DFT results

| crystal | symmetry | case | functional | remark | volume [Å^3/atom] |
|---|---|---|---|---|---|
| tetragonal TaHfRu6 | P4/mmm, no. 123 | - | r²SCAN | - | 14.8 |
| InGaBi2 | P-4m2 | - | BLYP | - | 39.7 |
| trigonal Sn2ZrS3Se3 | P3m1, no. 156 | at 2 GPa | optB88-vdW | - | 24.0 |
| monoclinic Co2Fe | C2/c, no. 15 | - | MEAM (force field) | - | 11.4 |
| orthorhombic IrB | Cmcm, no. 63 | - | r²SCAN | - | 10.3 |
| monoclinic CrCuSe4 | P2/m, no. 10 | - | MACE-MPA-0 (machine-learned potential) | - | 22.0 |
| monoclinic SrGeS2 | Pm, no. 6 | - | DFT-LDA | - | 21.8 |
| tetragonal IrNiCuAl3 | P4mm, no. 99 | - | r²SCAN | - | 12.7 |
| monoclinic Zr2PtS4Se2 | C2/m, no. 12 | - | rVV10 | - | 23.0 |
| orthorhombic Cd2OS | Pnma, no. 62 | - | SOGGA | doubtful: it relaxed to a cell whose proportions differ from the given one's by over 8% | 18.1 |
| monoclinic RbCsAg3AuP2 | Cm, no. 8 | - | r²SCAN | - | 32.3 |
| rhombohedral Hf2GaZn3 | R-3m, no. 166 | - | PET-OMAD-S (machine-learned potential) | - | 15.9 |
| AgCuIn2Te4 | I-4 | at 4 GPa | r2SCAN+SOC | - | 29.9 |
| orthorhombic Ca2RuNi2 | Immm, no. 71 | - | PET-OMat-S (machine-learned potential) | - | 18.8 |
| Sc2AlO | P63/mmc | - | HSE | - | 15.6 |
| YAsTe | P4/nmm | - | PET-OMat-S (machine-learned potential) | - | 25.2 |